First-principles data

With PET-OMat-S (machine-learned potential), we obtain for Co2Ni7PtPd2 in I4mm a Voigt–Reuss–Hill shear modulus of 83.88 GPa, a VRH Young's modulus of 219.4 GPa, a maximum phonon frequency at Γ (simulation cell) of 265.6 1/cm, a VRH Poisson's ratio of 0.308, a longitudinal wave speed cL in a polycrystal of 5.301 km/s and a S-wave velocity of the polycrystalline material of 2.792 km/s.